Calculated properties

Crystal & Symmetry & Functional & Surface energy [J/m2] \\
\hline
Zr2Ga3(311) slab & Fdd2 & r2SCAN & 1.79 \\